DFT results

Compound & System & Functional & Remark & r(Ru–H) for the bond formed, product structure [angstrom] \\
\hline
amorphous HfO2 with 6.7 OH per nm², carrying the product of O-H* + Ru(PhEt)(Et-chd) → O-Ru(PhEt)(Et-chd·H)* & reaction Ru(PhEt)(Et-chd·H)* + H2 → Ru(Et-chd·H)(H2)* + PhEt (with further changes of bonds), 1.19 nm² cell & r2SCAN+rVV10 & one patch of a glass that a learned potential made; other bonds change too; the precursor's own reaction is doubtful & 1.75 \\
hydroxylated monoclinic ZrO2(-111), with 4.5 bridging OH per nm², carrying the product of O-H* + Ru(cymene)(chd) → O-Ru(cymene)(chd·H)* & reaction Ru(cymene)(chd·H)* + H2 → RuH(cymene)* + chd·H2, simulation cell cross-section 1.33 nm² & r2SCAN+rVV10 & - & 1.55 \\
Cu2O(100) with 5.6 bridging OH per nm² (a model of copper's native oxide), carrying the product of O-H* + Ru(acac)2(CO)2 → O-Ru(acac)(CO)2* + Hacac & reaction Ru(acac)(CO)2* + H2 → RuH(CO)2* + Hacac, simulation cell cross-section 1.43 nm² & r2SCAN+rVV10 & the precursor's own reaction is doubtful; the reference surface relaxed to a lower form; the surface rearranged as it relaxed & 1.58 \\
amorphous Al2O3 with 7.2 OH per nm², carrying the product of O-H* + Ru(acac)2(CO)2 → O-Ru(acac)(CO)2* + Hacac & reaction Ru(acac)(CO)2* + H2 → RuH(CO)2* + Hacac, simulation cell cross-section 2.22 nm² & r2SCAN+rVV10 & one patch of a glass that a learned potential made; the slab has a lower form & 1.57 \\